DFT results

La5Al3Ti3O18 [P-1] / HSE06 / magnetic moment: 0.0 μB per atom
HfZrSiN4 [Imma] / r2SCAN / magnetic moment: 0.0 μB per atom